DFT results

SevenNet-l3i5 (machine-learned potential) run on monoclinic Sc₂Te₃(010) surface in P2₁/m, 10.1 Å thin film finished: surface energy = 0.53 J/m²
r2SCAN meta-GGA run on Mg2IrZn2 in C2/c, (001) surface, 9.9 Å film finished: surface energy = 1.26 J/m²